{"formula": "Cu2InScO4", "sg": "P2/m", "case": "Si substituting for In, 1 in 4", "xc": "DFT (PBE)", "remark": "doubtful: it includes the strain energy of another functional's geometry", "ΔE_sub [eV]": -1.12}
{"formula": "trigonal Al4TeSe2S", "sg": "P3m1", "case": "substitutional phosphorus impurity at the selenium site (site 2 of 2), on 1 of 8 sublattice sites", "xc": "PBE+D3(BJ)", "ΔE_sub [eV]": 1.55}
{"formula": "C15 Laves phase Pd2Ba", "sg": "Fd-3m", "case": "substitutional platinum impurity at the palladium site, on 1 of 16 sublattice sites", "xc": "DFT (PBEsol)", "ΔE_sub [eV]": -0.28}
{"formula": "trirutile VTa2O6", "case": "substitutional iron impurity at the vanadium site, on 1 of 4 sublattice sites", "xc": "DFT (PBEsol)", "remark": "not the ground state; doubtful", "ΔE_sub [eV]": 1.93}
{"formula": "zinc-blende AlAs", "case": "substitutional germanium impurity at the arsenic site, on 1 of 27 sublattice sites", "xc": "MACE-MPA-0+D3(BJ) (machine-learned potential)", "ΔE_sub [eV]": 1.58}
{"formula": "tetragonal BaO2", "sg": "I4/mmm", "case": "Ca substituting for Ba, 1 in 8", "xc": "vdW-DF2", "remark": "doubtful: it includes the strain energy of another functional's geometry", "ΔE_sub [eV]": 0.04}
{"formula": "rhombohedral ZnS", "sg": "R3m", "case": "substitutional arsenic impurity at the sulfur site (site 1 of 3), on 1 of 12 sublattice sites", "xc": "PBEsol+D3", "ΔE_sub [eV]": 2.98}
{"formula": "γ-InSe", "sg": "R3m", "case": "substitutional arsenic impurity at the selenium site (site 1 of 2), on 1 of 14 sublattice sites", "xc": "PBEsol+D3(BJ)", "remark": "doubtful: it includes the strain energy of another functional's geometry", "ΔE_sub [eV]": 1.46}
{"formula": "willemite-II Si3N4", "case": "substitutional bismuth impurity at the silicon site, on 1 of 12 sublattice sites", "xc": "PET-OMat-S (machine-learned potential)", "ΔE_sub [eV]": 6.75}
{"formula": "cubic LiH", "sg": "Fm-3m", "case": "substitutional manganese impurity at the lithium site, on 1 of 27 sublattice sites", "xc": "PW91", "remark": "doubtful: it includes the strain energy of another functional's geometry", "ΔE_sub [eV]": 1.78}
{"formula": "monoclinic Hf5N5O2", "sg": "C2/m", "case": "substitutional vanadium impurity at the hafnium site (next to 4 N and 2 O), on 1 of 15 sublattice sites", "xc": "r2SCAN meta-GGA", "remark": "doubtful: it includes the strain energy of another functional's geometry", "ΔE_sub [eV]": 1.73}
{"formula": "CdTe", "sg": "C2", "case": "Al substituting for Cd (site 2 of 2), under -1.5% of biaxial strain in the (10-10) plane, 1 in 12", "xc": "DFT (PBE)", "ΔE_sub [eV]": 0.83}
{"formula": "trigonal ordered Si0.5Ge0.5", "sg": "P3m1", "case": "substitutional gallium impurity at the silicon site (site 3 of 6), on 1 of 18 sublattice sites", "xc": "DFT-LDA", "ΔE_sub [eV]": 0.35}
{"formula": "tetragonal Sr4As2O", "sg": "I4/mmm", "case": "substitutional tellurium impurity at the arsenic site, on 1 of 10 sublattice sites", "xc": "PET-OMat-S (machine-learned potential)", "ΔE_sub [eV]": -0.62}
{"formula": "W2GeSi3", "sg": "Fdd2", "case": "As substituting for Si (next to 3 Ge, 2 Si and 5 W), 1 in 12", "xc": "DFT-LDA", "ΔE_sub [eV]": 1.04}
{"formula": "trigonal Zn2HgS2Se", "sg": "P3m1", "case": "substitutional tellurium impurity at the selenium site (next to 4 Hg), on 1 of 6 sublattice sites", "xc": "r2SCAN meta-GGA", "remark": "doubtful: it includes the strain energy of another functional's geometry", "ΔE_sub [eV]": 0.42}
{"formula": "2H-MoS2", "sg": "P63/mmc", "case": "substitutional niobium impurity at the molybdenum site, on 1 of 8 sublattice sites", "xc": "DFT (PBEsol)", "remark": "doubtful: it includes the strain energy of another functional's geometry", "ΔE_sub [eV]": -0.48}
{"formula": "trigonal AlGa2P2As", "sg": "P3m1", "case": "substitutional tellurium impurity at the arsenic site, on 1 of 4 sublattice sites", "xc": "PET-OMat-S (machine-learned potential)", "ΔE_sub [eV]": 0.67}
{"formula": "trigonal ordered GaAs0.5Sb0.5", "sg": "P3m1", "case": "substitutional germanium impurity at the antimony site, on 1 of 9 sublattice sites", "xc": "DFT (PBEsol)", "ΔE_sub [eV]": 0.38}
{"formula": "c-In2O3", "case": "substitutional tin impurity at the indium site (site 2 of 2), on 1 of 16 sublattice sites", "xc": "PBEsol+D3(BJ)", "remark": "doubtful: it includes the strain energy of another functional's geometry", "ΔE_sub [eV]": -0.03}
{"formula": "GaAlO3", "sg": "R3c", "case": "Sn substituting for Ga, 1 in 8", "xc": "PBE+D3", "remark": "doubtful: it includes the strain energy of another functional's geometry", "ΔE_sub [eV]": 2.87}
{"formula": "tetragonal NbKO3", "case": "substitutional strontium impurity at the potassium site, on 1 of 8 sublattice sites", "xc": "MACE-MPA-0 (machine-learned potential)", "ΔE_sub [eV]": -2.73}
{"formula": "2H-MoSe2", "case": "substitutional tungsten impurity at the molybdenum site, on 1 of 8 sublattice sites", "xc": "r²SCAN+D3(BJ)", "ΔE_sub [eV]": 0.40}
{"formula": "InB2AlP4", "sg": "Amm2", "case": "Si substituting for Al (site 1 of 2), 1 in 4", "xc": "r2SCAN meta-GGA", "ΔE_sub [eV]": 1.58}